According to DFT (LDA), OsRh4 (C2/m) has a volume of 13.4 Å³ per atom.
At the DFT-r2SCAN level, neutral Ca$_{\mathrm{Bi}}$ in CaRuBi$_{2}$O$_{8}$ (P2/m) (24-atom cell) shows a density of states within about 0.4 eV of the Fermi level of 0.315 states/eV per atom.
At the DFT-r2SCAN level, Ag$_{\mathrm{Mg}}$ in MgSc$_{2}$SnO$_{6}$ (R3) (1 in 4) shows a net spin moment of the cell of 1 μB and a largest spin moment on one atom of 0.442 μB.
According to DFT-r2SCAN, a (101)-cut slab of Ca$_{3}$La$_{4}$ (about 11 Å thick ({771} on the underlying cubic axes)) has a density of states within about 0.2 eV of the Fermi level of 1.304 states/eV per atom.
According to DFT-HSE06, Cr$_{\mathrm{Ti}}$ in TiPdGe (P31m) (1 in 9) (remark: doubtful: the cells may be in different spin or electronic states, so their differences needn't come from the stated change) has a density of states within about 0.4 eV of the Fermi level of 0.366 states/eV per atom, a spin polarisation near the Fermi level of 7.82 % and a net spin moment of the cell of 2.06 μB.
According to DFT-r2SCAN, PdAu$_{7}$Ag$_{4}$ (P-1) has a lattice constant a of 5.001 Å, a lattice constant b of 5.814 Å and a lattice constant c of 7.637 Å.
According to DFT-HSE06, the (001) facet of Y$_{2}$Se$_{3}$ (Fddd) (12.1 Å film) has an electron affinity of 3.24 eV.
At the DFT-PBEsol level, neutral C$_{\mathrm{i}}$ in PtAu$_{3}$ (Pmm2) (32-atom cell, Pt-rich) shows a formation energy of 2.51 eV.
According to BLYP, neutral B$_{\mathrm{i}}$ in Z-phase NbCrN (24-atom cell, from the pure elements) (remark: doubtful: it includes the strain energy of another functional's geometry) has a formation energy of 2.28 eV.
Experimentally, WO3 (monoclinic, P21/c) has a band gap of 2.8 eV. According to SCAN+rVV10, WO$_{3}$ (P-42$_{1}$m) has a theoretical widest gap near the Fermi level of 1.572 eV and a theoretical gap between filled and empty levels of 1.572 eV.
According to PET-OMAD-S (machine-learned potential), the (100) facet of InAl$_{4}$PSb$_{4}$ (I-4) (19.2 Å film) has a surface energy of 0.89 J/m².
At the SG4 level, the (11-20) facet of La$_{6}$Ag$_{2}$Zn (P-3m1) (10.9 Å film) (remark: doubtful: it includes the strain energy of another functional's geometry) shows a surface energy of 0.79 J/m².
At the DFT-r2SCAN level, the (010) surface of CsSnF2Br (Cm) (10.7 Å film) shows an ionization potential of 5.81 eV.
According to DFT-r2SCAN, Ba$_{3}$Sc$_{2}$Bi$_{4}$ (C2/m) has a formation energy of -1.02 eV per atom.
At the DFT-r2SCAN level, a neutral Ge vacancy (site 2 of 4) in Ge4SSe3 (Pc) (32-atom cell, from the pure elements) (remark: doubtful: it includes the strain energy of another functional's geometry) shows a formation energy of 1.11 eV.
At the DFT-PBEsol level, the (11-20) facet of HfTaNb$_{2}$C$_{4}$ (R3m) (4.8 Å film) shows a surface energy of 3.72 J/m².
At the DFT-HSE06 level, the (110) facet of BSi$_{2}$As (I-42d) (5.4 Å film) (remark: doubtful: it includes the strain energy of another functional's geometry) shows a surface energy of 1.68 J/m².
At the HSEsol level, the (100) surface of Ir2CoNi (I-4m2) (5.4 Å film) shows a net magnetic moment of 0.93 μB per atom.
At the DFT-HSE06 level, ScFeAl$_{2}$ (P4/mmm) shows a theoretical band gap of 0.00 eV.
According to DFT-PBEsol, Ca$_{\mathrm{Sc}}$ in Sc$_{2}$CdSe$_{4}$ (I4$_{1}$/amd) (1 in 8) has a lattice constant a of 7.911 Å, a lattice constant c of 11.29 Å, a mean distance from the doped site to its 6 nearest neighbours of 2.862 Å and a change in volume per atom of 1.401 %.
According to SevenNet-0 (machine-learned potential), Ru$_{2}$CoCuAl$_{2}$ (P4/mmm) has a lowest optical phonon at the zone centre (negative if imaginary) of 104.8 cm⁻¹.
At the r²SCAN+rVV10 level, Pb$_{\mathrm{Sn}}$ in VSnPt$_{2}$Se$_{8}$ (P2/m) (1 in 4) shows a lattice constant a of 6.574 Å, a lattice constant b of 3.713 Å, a lattice constant c of 10.83 Å, a mean distance from the doped site to its 6 nearest neighbours of 2.874 Å and a change in volume per atom of 0.606 %.
According to DFT-r2SCAN, the (001) facet of CaZnO$_{2}$ (Pnma) (5.3 Å film) has a surface energy of 1.03 J/m².
According to HISS, SnGe$_{2}$Te$_{3}$ (P3m1) has a theoretical smallest direct gap of 0.995 eV.